DFT results

r²SCAN+rVV10 run on ordered Mg0.75Cd0.25Te in P-43m, No. 215, Ru_i, an ordered alloy (remark: the spin is unsure; a lower state may be missing) finished: Ru local moment for q = -1 (PAW sphere) = 0.92 μ_B